| Crystal | Case | Functional | Remark | Binding energy (positive if bound) relative to interstitial F 5.4 Å into the amorphous In3GaZn2O8, Fermi level at the VBM of amorphous In3GaZn2O8 [eV] | F binding energy relative to interstitial F 5.4 Å into a-In3GaZn2O8, positive if bound, EF at midgap of a-In3GaZn2O8 [eV] | EB, positive when bound, relative to interstitial F 5.4 Å deep in amorphous In3GaZn2O8, EF = E_CBM of amorphous In3GaZn2O8 [eV] |
|---|---|---|---|---|---|---|
| O vacancy with added F near the amorphous HfO2/amorphous In3GaZn2O8 interface | a-In3GaZn2O8 side of interface 1, d = 1.2 Å | HSE | one site in one model; the defect moves or rebonds away from this site; a lower structure may be missing; not checked against measurements | -0.80 | 1.46 | 1.99 |